Simulation summary

InBN₂ in P4̄m2, No. 115 by DFT (PBEsol) -> V/N 10 Å³ per atom